First-principles data

Within r²SCAN+rVV10, the scandium chromium molybdenum oxide Sc₄Cr₅MoO₂₄ (space group P2₁2₁2) is found to have a magnetization M of 0.00 Bohr magnetons per atom.

Within PBEsol, the calcium tantalum carbide CaTa₄C₅ (space group R3̄m) is found to have a magnetization M of 0.00 Bohr magnetons per atom.

Si₈O₁₇ (space group Cmm2) was studied in r2SCAN, where its magnetization M equals 0.00 Bohr magnetons per atom.

Within r²SCAN+U, the nickel molybdenum oxide Ni₂Mo₃O₁₂ (space group C2/c) is found to have a magnetization M of 0.00 Bohr magnetons per atom.

Within HSEsol, AgCu11Cd6Ge5PoTe24 (space group P1) is found to have a magnetization M of 0.00 Bohr magnetons per atom.

Within r²SCAN+rVV10, Pb₇LaGdTh₇Cl₄₈ (space group P1) (remark: the magnetic order is undecided) is found to have a magnetization M of 0.11 Bohr magnetons per atom.

Hf3Zr5O15 (space group P1) was studied in r2SCAN, where its magnetization M equals 0.00 Bohr magnetons per atom.

Within r2SCAN, the Rh-Zn-Al compound RhZnAl₂ (space group Cmme) is found to have a magnetization M of 0.00 Bohr magnetons per atom.

the cesium indium oxide CsInO₂ (space group R3̄m) was studied in r2SCAN, where its magnetization M equals 0.00 Bohr magnetons per atom.

Within r2SCAN, La₂N₃H₃ (space group Fddd) is found to have a magnetization M of 0.00 Bohr magnetons per atom.

the lanthanum rhodium telluride La₉Rh₂Te₇ (space group Immm) was studied in r²SCAN+rVV10, where its magnetization M equals 0.00 Bohr magnetons per atom.

Within r2SCAN, the yttrium cobalt phosphide Y₂CoP (space group P6₃/mmc) is found to have a magnetization M of 0.00 Bohr magnetons per atom.

MgAl4As4Te (space group Pca21) was studied in r²SCAN+rVV10, where its magnetization M equals 0.00 Bohr magnetons per atom.

the iron aluminum vanadium oxide FeAlV₂O₈ (space group C2/m) was studied in r²SCAN+U, where its magnetization M equals 0.00 Bohr magnetons per atom.

the silver tantalum molybdenum sulfide AgTaMoS₄ (space group P2/m) was studied in r²SCAN+rVV10, where its magnetization M equals 0.00 Bohr magnetons per atom.

the sodium strontium thorium nitride Na₂Sr₂Th₃N₆ (space group R3̄m) was studied in r²SCAN+rVV10, where its magnetization M equals 0.00 Bohr magnetons per atom.

Within HSE06, BiSc(BO₃)₂ (space group R3̄) is found to have a magnetization M of 0.00 Bohr magnetons per atom.

Within r2SCAN, K3SnCl5 (space group P21/c) is found to have a magnetization M of 0.00 Bohr magnetons per atom.

Rb2CuSbSe4 (space group I-4) was studied in HSE06, where its magnetization M equals 0.00 Bohr magnetons per atom.

Within r2SCAN, Hf2O(AsO4)2 (space group Cmce) is found to have a magnetization M of 0.00 Bohr magnetons per atom.

Within r2SCAN, the tantalum nickel antimonide Ta₃Ni₇Sb₂ (space group P4̄m2) is found to have a magnetization M of 0.00 Bohr magnetons per atom.

CaLaSbO (space group P4/nmm) was studied in r²SCAN+rVV10, where its magnetization M equals 0.00 Bohr magnetons per atom.

Rb₂₂Zn₅As₁₀O (space group P1̄) was studied in r²SCAN+rVV10, where its magnetization M equals 0.00 Bohr magnetons per atom.

the cesium nickel tin telluride CsNi₂₀Sn₄Te₈ (space group P4/mmm) was studied in r²SCAN+rVV10 (remark: the magnetic order is undecided), where its magnetization M equals 0.06 Bohr magnetons per atom.